Simulation summary

ordered Mg0.5Zn0.5Se in R3m, (11-20) facet, 16.6 Å thick; r²SCAN; computed minimum vertical band gap 2.582 eV
AgPdRb2F6 in I4/mmm, V_F (q = 0) defect, 30-atom supercell, elemental reference states; rev-vdW-DF2 (remark: doubtful: it includes the strain energy of another functional's geometry); energy of formation 2.8 eV
ordered Si0.5Ge0.5 in P3m1, (11-20) facet, 5.9 Å film with H-terminated surfaces; HSE06@PBE; computed band gap 2.1 eV; vs expt.: Si0.5Ge0.5 (alloy, amorphous): optical gap = 1.43 eV (film, hydrogenated a-Si,Ge:H, about 50 at.% Ge, magnetron sputtered, Tauc plot)
L11 PtCo, (10-10) facet, 3.9 Å thick; GGA-PBE; surface formation energy 1.9 J/m2
AlInS3 in R3c; PET-MAD-S 1.6 (machine-learned potential); second-order elastic constant C44 35.20 GPa; highest Γ-point phonon frequency of the simulation cell 374.3 cm^-1; Hill-averaged Poisson ratio 0.295; polycrystalline longitudinal elastic wave velocity v_l 5.971 km/s; transverse sound velocity v_t of the polycrystalline aggregate 3.217 km/s; θ_D^el 397.1 K
ScSbSeTe2, ultrathin sheet; GGA-PBEsol (remark: doubtful); ionization energy 5.0 eV
PtK2F6 in P-3m1, (10-10) facet, 5.1 Å thick; r²SCAN; E_vac − E_CBM 3.2 eV
SnSi2Ge3 in I-4m2; PBE0; computed maximum gap around the Fermi energy 1.560 eV; computed occupied-unoccupied gap 1.560 eV